Calculated properties

- cobalt nickel silicide (CoNiSi₂) [P4/mmm], (110) face, d_slab = 7.8 Å: PBEsol E_surf 1.01 J m-2
- HfGeTe4 [Cmc21], (110) surface, 7.7 Å film: PBEsol avg. NN distance rNN 2.711 angstrom, height difference between the highest and lowest nuclei in the film 7.501 angstrom, separation of the closest pair of atoms 2.574 angstrom
- rocksalt zirconium nitride [Fm-3m], V_Zr[0], 32-atom host supercell: r²SCAN DOS within ~0.4 eV of EF 0.310 states/eV per atom
- B2 In1 N3 [P6₃/mcm]: MACE-MPA-0 (machine-learned potential) (remark: doubtful: it includes the strain energy of another functional's geometry) heat of formation -0.46 eV per atom
- Ge1 Pd1 Pt1 Si1 [Pmn2₁]: PBEsol DOS within ~0.2 eV of EF 0.245 states/eV per atom
- Ta-Ag compound TaAg [P4/nmm], (001) face, d_slab = 18.1 Å: r²SCAN+rVV10 (remark: doubtful: it includes the strain energy of another functional's geometry) E_surf 4.34 J m-2
- TiSiO4 [I-4]: PBEsol ε∞ (isotropic average) 2.595, long-wavelength index of refraction (isotropic average) 1.611, refractive index difference ne − no 0.000
- theta-CuGa₂, Fe_Cu, 1 in every 8 substituted: MACE-MPA-0 (machine-learned potential) substitutional energy -0.15 eV